Fr2GeCl4 in I4/mmm by DFT (r2SCAN) → r2SCAN band gap before spin-orbit correction 1.73 eV
CdSnAsP in I212121 by DFT (r2SCAN) → r2SCAN band gap before spin-orbit correction 0.42 eV
RbMgBr3 in P63/mmc by DFT (r2SCAN) → r2SCAN band gap before spin-orbit correction 4.81 eV
Cs2(AsF6)Cl in R-3m by DFT (r2SCAN) → r2SCAN band gap before spin-orbit correction 4.01 eV